Calculated properties

CdMn2TiO6 [R3] / r2SCAN+U / hole effective mass mh* in the (001) plane: 1.4 m_0 / mh* (∥ c): 1.2 m_0
Ca4P2Te [I-42d] / r2SCAN+rVV10 / hole effective mass mh* in the (001) plane: 0.60 m_0 / mh* (∥ c): 0.56 m_0